At the DFT-PBEsol level, a (10-10)-oriented surface of hexagonal CdPo (space group No. 186) shows a specific surface energy of 0.18 J m-2.
At the r2SCAN+U level, rhombohedral Cu2FeAlO4 (space group No. 166) shows a bulk modulus of 170 GPa.
At the DFT-r2SCAN level, tetragonal Ca2HfNb4O9 (space group No. 123) shows a crystallographic density Dx of 6.20 g/cc, a decomposition energy (negative if stable) of 138 meV per atom, a cohesive energy of 6.72 eV atom⁻¹ and a DOS at EF of 0.17 per eV per atom.
According to DFT-r2SCAN, cubic Sc4N (space group No. 217) has a V/N of 19.9 Å3/atom.